Simulation summary

We ran one-shot HSE06 on r²SCAN+rVV10 orbitals and geometries on an antipolar Pbca HfO₂ (010) slab in vacuum (2 cation layers) (indices defined for lattice constants 10.0, 5.2, 5.0 Å, nothing adsorbed) (remark: not checked against measurements) and found that its energy of the crystal that it was cut from relative to the bulk monoclinic (P21/c) phase is 56.9 meV per cation.
When a t-ZrO₂ (100) slab in vacuum (P42/nmc, 8 cation layers) (indices for (a, b, c) = (3.6, 3.6, 5.2) Å, substitutional NH on O sites, 1 per 37 Å² on each side) is calculated with one-shot HSE06 on r²SCAN+rVV10 orbitals and geometries (remark: not checked against measurements), the energy of the crystal that it was cut from relative to the bulk monoclinic (P21/c) phase is 96.6 meV per cation.
When a free-standing (001) film of 6 cation layers cut from polar orthorhombic (Pca21) Hf0.5Zr0.5O2 (polar axis c, Hf and Zr in alternate planes, with 2 × (OH⁻ added on the positive face and H⁺ added on the negative face) per 26 Å² cell, faces named by its polarization as cut) is calculated with one-shot HSE06 on r²SCAN+rVV10 orbitals and geometries (remark: not checked against measurements), the energy of the crystal that it was cut from relative to the bulk monoclinic (P21/c) phase is 66.7 meV per cation.